| crystal | symmetry | functional | calculated excess of the least direct gap over the band gap by DD-RSH-CAM [eV] |
|---|---|---|---|
| MgF2 | Pbca | DD-RSH-CAM | 0.00 |